With CCSD(T)//ωB97X-D3(BJ), we obtain for the dissociation of VO(OH) into V(OH) and O in the gas phase (remark: not checked against measurements; some of this molecule's thresholds have a large triples correction) a BDE at 0 K of 6.69 eV.